We ran r2SCAN on monoclinic SrIn$_{2}$F$_{6}$ (space group C2/c) (remark: has imaginary modes; without LO-TO splitting) and found that its highest Γ-point phonon frequency is 495 cm^-1.

We ran r2SCAN on triclinic CaPdVO$_{5}$ (space group P$\bar{1}$) (remark: without LO-TO splitting) and found that its highest Γ-point phonon frequency is 886 cm^-1.

We ran r2SCAN on monoclinic Tl$_{2}$CuAsO$_{4}$ (space group P2$_{1}$) (remark: without LO-TO splitting) and found that its highest Γ-point phonon frequency is 832 cm^-1.

We ran r2SCAN+rVV10 on cubic ordered InSb$_{0.75}$As$_{0.25}$ (space group P$\bar{4}$3m) (remark: without LO-TO splitting) and found that its highest Γ-point phonon frequency is 197 cm^-1.

When Ba3Ga3N5 (space group C2/c) is calculated with r2SCAN (remark: without LO-TO splitting), the highest Γ-point phonon frequency is 655 cm^-1.

We ran r2SCAN on rocksalt-derived Mg$_{2}$NbN$_{3}$ (space group C2/m) (remark: has imaginary modes; without LO-TO splitting) and found that its highest Γ-point phonon frequency is 706 cm^-1.

When ThOSe (space group P4/nmm) is calculated with r2SCAN (remark: without LO-TO splitting), the highest Γ-point phonon frequency is 446 cm^-1.

When tetragonal BaSr$_{2}$Sc$_{2}$O$_{6}$ (space group I4/mmm) is calculated with r2SCAN (remark: has imaginary modes; without LO-TO splitting), the highest Γ-point phonon frequency is 698 cm^-1.

We ran r2SCAN on monoclinic calcium heptafluorotantalate (space group P2$_{1}$/m) (remark: without LO-TO splitting) and found that its highest Γ-point phonon frequency is 667 cm^-1.

We ran r2SCAN on monoclinic BiCuMgS$_{3}$ (space group P2$_{1}$/m) (remark: has imaginary modes; without LO-TO splitting) and found that its highest Γ-point phonon frequency is 321 cm^-1.

When pyrochlore Cd$_{2}$Ru$_{2}$O$_{7}$ is calculated with r2SCAN (remark: without LO-TO splitting), the highest Γ-point phonon frequency is 784 cm^-1.

We ran r2SCAN on monoclinic La(SO$_{4}$)Cl (space group P2$_{1}$/c) (remark: without LO-TO splitting) and found that its highest Γ-point phonon frequency is 1203 cm^-1.

We ran r2SCAN+rVV10 on monoclinic arsenic triselenide (space group C2/m) (remark: without LO-TO splitting) and found that its highest Γ-point phonon frequency is 251 cm^-1.

We ran r2SCAN+rVV10 on trigonal Ac$_{2}$GeCl$_{2}$ (space group P$\bar{3}$m1) (remark: without LO-TO splitting) and found that its highest Γ-point phonon frequency is 191 cm^-1.

We ran r2SCAN+rVV10 on C4H13NO6P2Zn (space group P-1) (remark: without LO-TO splitting) and found that its highest Γ-point phonon frequency is 3374 cm^-1.

When orthorhombic CdC$_{2}$H$_{3}$PO$_{3}$·H$_{2}$O (space group Pmn2$_{1}$) is calculated with r2SCAN+rVV10 (remark: without LO-TO splitting), the highest Γ-point phonon frequency is 3519 cm^-1.